First-principles data

Task: estimate the PET-OMAD-S (machine-learned potential) result for LuTa3O9 [P21/m] (-1.5% (100) biaxial strain).
Answer: energy relative to the unstrained cell 4.443 meV/atom and mean in-plane stress, positive in tension -3.944 GPa

Task: estimate the GLLB-SC result for GeSi5 [Imm2] ([100], [001] shear strain component = +3.6%).
Answer: hole mass (harmonic mean over directions) 0.227 m_e

Q: What does optB86b-vdW give for Mo3Ti4N7 [C2/m] (on the lattice of Zr3Ti4N7)?
A: The density of states within about 0.4 eV of the Fermi level is 0.446 states/eV per atom.

Task: estimate the DFT (PBEsol) result for ordered Cd0.25Zn0.75O [Cm].
Answer: volume 12.9 Å³ per atom

Q: What does DFT (PBE) give for CPb3 [P-4m2]?
A: The density of states within about 0.2 eV of the Fermi level is 0.523 states/eV per atom and the mean Fermi velocity is 6.344 10⁵ m/s.

Task: estimate the DFT (PBE) result for NaTaSO2 [P4/mmm].
Answer: mean electron effective mass 0.29 electron masses

Task: estimate the revPBE result for TaNbCN [P3m1].
Answer: calculated band gap 0.00 eV

Task: estimate the DFT (PBE) result for NaFe2O3 [P-3m1] (remark: not the ground state; doubtful).
Answer: density of states within about 0.2 eV of the Fermi level 0.349 states/eV per atom and spin polarisation near the Fermi level -97.44 %

Q: What does PW91 give for Sn3PtS7Se [R3m] (-0.5% uniaxial strain along [0001]) (remark: doubtful)?
A: The mean electron effective mass is 0.53 electron masses.

Task: estimate the DFT (PBEsol) result for ordered Sr0.5Ba0.5HfO3 [P4/mmm] (remark: doubtful).
Answer: formation energy -3.46 eV per atom

Task: estimate the DFT-LDA result for ordered Nb0.5Ta0.5S2 [R3m] (pressurized to 1.5 GPa).
Answer: calculated band gap 0.00 eV

Q: What does DFT (PBEsol) give for ordered Al0.5In0.5GaO3 [P-3m1] (-1.5% (10-10) biaxial strain)?
A: The mean electron effective mass is 0.23 electron masses.